Calculated properties

compound & space group & system & method & remark & E$_f$ [eV] \\
\hline
InCuPd$_2$ & I4/mmm & neutral antisite Pd on the Cu sublattice (PdCu), 32-atom host supercell, chemical potentials taken from the elemental phases & DFT-HSE06 & doubtful: it includes the strain energy of another functional's geometry & -0.4 \\
FeTiSi & Pnma & neutral Si-site vacancy (VSi), 24-atom host supercell, chemical potentials taken from the elemental phases & DFT-PBEsol & - & 4.5 \\
PtCo$_3$La$_2$As$_4$ & P$\bar{4}$m2 & neutral antisite Co on the As sublattice (CoAs) (site 2 of 3), 30-atom host supercell, chemical potentials taken from the elemental phases & PET-OMat-S (machine-learned potential) & - & 1.6 \\
SnGe$_2$ & Pmm2 & neutral Ge-site vacancy (VGe) (site 4 of 8), in the tin-rich limit, using a cell of 24 atoms & DFT-PBEsol & - & 2.0 \\
Pt$_3$IrZr$_2$Si$_4$ & P$\bar{4}$m2 & neutral antisite Pt on the Ir sublattice (PtIr), 40-atom host supercell, chemical potentials taken from the elemental phases & DFT-HSE06 & doubtful: it includes the strain energy of another functional's geometry & 0.5 \\
Ti3ZnC2 & P63/mmc & neutral C vacancy, 48-atom cell, from the pure elements & r2SCAN+D3(BJ)-ATM & - & 2.7 \\
TiTe & P4/nmm & neutral Ti vacancy, 32-atom cell, Te-rich & r2SCAN+D3(BJ) & - & -0.4 \\
In$_3$Se$_2$ & Fdd2 & neutral Se self-interstitial (Se$_\text{i}$), in the indium-rich limit, using a cell of 30 atoms & rev-vdW-DF2 & doubtful: it includes the strain energy of another functional's geometry & 1.7 \\